Computed values

Crystal, Space group, Case, Method, Remark, Fermi contact hyperfine coupling of ¹⁷⁵Lu [MHz], Anisotropic ¹⁷⁵Lu hyperfine constant b (A∥ = a + 2b) [MHz]
o-hafnia, Pca2_1, "substitutional lutetium on the hafnium site, charge 0, spin 1/2, about C1 symmetry, nucleus: Lu with 7 O at 2.13 to 2.43 Å, part of the defect, 4.66 Å from the atom with the most spin", DD-PBE0 on HSE06 geometries, "a lower, rearranged state exists; the defect's images may have set the spin's place; the electron may be partly the host's own; the isotropic part lacks core polarization", -2.51, 9.24